Computed values

chalcopyrite zinc germanium phosphide in I-42d, +0.5% [001] uniaxial strain; DFT-PBEsol; total (electronic + ionic) dielectric constant: 14; vs experimental value: unstrained ZnGeP2 (chalcopyrite, I-42d): static permittivity = 11.48
copper hydride in P6_3mc; DFT-PBE; total (electronic + ionic) dielectric constant: 14
BeSO4 in I-4, at 6 GPa; DFT-PBE; total (electronic + ionic) dielectric constant: 5
trigonal lithium hexafluorozirconate, ε_biax = +0.5% in the (0001) plane; DFT-PBEsol; total (electronic + ionic) dielectric constant: 10
InGaMgO4 in R3m, ε_biax = -3% in the (0001) plane; DFT-PBEsol; total (electronic + ionic) dielectric constant: 10
Zn3S2Se in P3m1, +3.6% biaxial (0001) strain at constant perpendicular cell length; DFT-PBEsol (remark: doubtful); total (electronic + ionic) dielectric constant: 11
zinc silicon nitride in P3m1; DFT-PBEsol (remark: doubtful); total (electronic + ionic) dielectric constant: 11
quartz (silica) in P3_121, ε_biax = -2.4% in the (0001) plane; DFT-PBEsol; total (electronic + ionic) dielectric constant: 5; vs experimental value: unstrained SiO2 (quartz, P3121): static permittivity = 4.49 (293 K)
wurtzite ZnO in P63mc, +2% uniaxial strain along [0001]; DFT-PBE (remark: doubtful); total (electronic + ionic) dielectric constant: 11; vs experimental value: unstrained ZnO (P63mc): static permittivity = 8.2 (infrared value, clamped)
CaMg2Sb2 in P-3m1, ε_biax = -1.2% in the (10-10) plane; DFT-PBEsol (remark: doubtful); total (electronic + ionic) dielectric constant: 17
Na3Cl2Br in I4/mmm; DFT-PBEsol; total (electronic + ionic) dielectric constant: 6
rubidium hexafluorosilicate in Fm-3m, under uniaxial strain of +1% in the [111] direction, other dimensions fixed; DFT-PBEsol; total (electronic + ionic) dielectric constant: 6